RPBE run on Hf5Sn2 in Cmcm, (010) surface finished: DFT (RPBE) adsorption energy for H* = 0.08 eV